Simulation summary

formula  case  method  remark  result
molecule of N2 occupying an interstice in an amorphous oxide of Ga and Zn in the atomic ratio 1:2  Fermi energy at the conduction band edge, relative to gaseous N2  HISS  a learned potential made the glass; not checked against measurements; without dispersion  σ(E_f) across void-adjacent sites for q = 0 0.29 eV
interstitial H2O (molecular or as 2 OH) in a-In-Ga-Zn-O with In:Ga:Zn = 2:1:2  μe at the CBM, H2O(g) reference  DD-PBE0  a learned potential made the glass; not checked against measurements, and a related check on crystals missed; without dispersion  σ(E_f) over sites next to voids, two-hydroxyl form, q = 0 0.32 eV